monoclinic Ga2O3, titanium-on-gallium substitution (Ti(Ga)), charge 0, spin 1/2, on the Ga site with 6 O at a mean 2.00 Å, about Cs symmetry, nucleus: O with 2 Ga at 1.84 Å and 1 Ti at 1.96 Å, 1.96 Å from the atom with the most spin by DD-PBE0 on HSE06 geometries → isotropic ¹⁷O hyperfine coupling a 3.93 MHz, axial ¹⁷O hyperfine coupling b (A∥ = a + 2b) 0.59 MHz, quadrupole coupling eQVzz/h of ¹⁷O 5.13 MHz, net spin on the atom (in its Voronoi cell) -0.004 electrons